According to r2SCAN ΔSCF on r2SCAN+rVV10 geometries, a Si atom (in H5Si2; bonded to 2 H and Si, and to O of the surface) of reacted Si2H6 (split into H5Si2 (on O) and H (on Si)) on dried amorphous SiO2 surface with strained, exposed Si and a free OH density of 1.4 nm⁻² (coverage 0.69 per nm²) (remark: not checked against measurements; one small patch, and a learned potential made the glass; the surface is metastable, as it has a lower form; other products may be lower) has a ΔBE(Si 2p3/2) vs. Si bonded to 3 H and Si in Si2H6(g) of 0.09 eV, an initial-state Si 2p3/2 binding energy shift with respect to Si bound to 3 H and another Si in gaseous Si2H6 of 0.79 eV and a Si 2p3/2 final-state shift vs. Si with 3 H and one Si as nearest neighbors in Si2H6 vapor of -0.70 eV.